Simulation summary

| crystal | symmetry | method | mean distance from the Pd site to its 4 nearest neighbours [Å] |
|---|---|---|---|
| palladium diphosphide | C2/c | PBEsol | 2.330 |